Calculated properties

| Compound | Case | Theory | Remark | Result |
|---|---|---|---|---|
| polar o-phase ZrO₂ with Ce replacing 12.5% of the cations plane by plane, in adjacent cation planes normal to its a axis | stress-free, Zr28Ce4O64 cell, uniform polarization reversal with oxygen crossing the cation planes, through Pbcm | r2SCAN+rVV10 | - | transition-state volume per cation 33.99 Å^3; theoretical Eg (at the transition state) 2.27 eV |
| wurtzite GaN with 16.7% Gd on the cation sublattice | (0001) film at +1% biaxial strain, one quasi-random Ga40Gd8N48 cell, lowest unconstrained path found for polarization reversal in 48 formula units | r2SCAN+rVV10 | 4f levels left out | transition-state volume per cation 25.27 Å^3; c/a ratio at the transition state 1.591; theoretical Eg (at the transition state) 1.93 eV |
| Sr and Hf co-doped wurtzite GaN (4.17% and 4.17% of cation sites, respectively) | stress-free, one quasi-random Ga44Sr2Hf2N48 cell | r2SCAN+rVV10 | - | volume/cation 23.52 Å^3; c/a ratio 1.617; mean dimensionless internal parameter, u 0.3786 |
| wurtzite GaN with 8.33% Lu on the cation sublattice | stress-free, one quasi-random Ga44Lu4N48 cell | r2SCAN+rVV10 | - | volume/cation 23.38 Å^3; c/a ratio 1.616; mean dimensionless internal parameter, u 0.3788 |
| monoclinic (P21/c) ZrO2 with Al on 6.25% of the cation sites and compensating vacancies on 1.56% of the O sites | clamped to the polar phase's (111) plane at +3% biaxial strain, in its own lowest orientation, one quasi-random Zr30Al2O63 cell | r2SCAN+rVV10 | - | volume/cation 34.08 Å^3; σin-plane, mean (+ tensile, − compressive) -0.2 GPa |
| polar orthorhombic (Pca21) ZrO2 with Ca on 3.12% of the cation sites and compensating vacancies on 1.56% of the O sites | (001) film at +3% biaxial strain, one quasi-random Zr31CaO63 cell, lowest unconstrained path found for polarization reversal in 32 formula units | r2SCAN+rVV10 | - | transition-state volume per cation 35.63 Å^3; theoretical Eg (at the transition state) 3.90 eV |
| monoclinic P21/c HfO₂ with 6.25% cation-site Y doping and 1.56% of O sites vacant for charge compensation | clamped to the polar phase's (111) plane at +3% biaxial strain, in its own lowest orientation, one quasi-random Hf30Y2O63 cell | r2SCAN+rVV10 | - | volume/cation 33.97 Å^3; σin-plane, mean (+ tensile, − compressive) 0.4 GPa |
| polar orthorhombic (Pca21) ZrO₂ with Y on 6.25% of the cation sites and compensating vacancies on 1.56% of the O sites | stress-free, one quasi-random Zr30Y2O63 cell, uniform polarization reversal with oxygen crossing the cation planes, through Pbcm | r2SCAN+rVV10 | - | transition-state volume per cation 33.46 Å^3; theoretical Eg (at the transition state) 3.62 eV |